First-principles data

DFT-r2SCAN run on GaCo4Fe3 (space group P4/mmm) finished: largest atomic moment = 3.07 μB, magnetisation = 1.91 T, size of the spin polarisation at Fermi level = 80 %, lead of parallel spins over the best other order = 241 meV per magnetic atom
r²SCAN+rVV10 run on ordered Rb0.5K0.5OH (space group I4/m) finished: bulk modulus = 28 GPa
DFT-r2SCAN run on NbV2P (space group P42/n) finished: energy of formation = -0.66 eV per atom
DFT-r2SCAN run on CaMn4Al8 (space group I4/mmm) finished: net moment = 0.00 μB per atom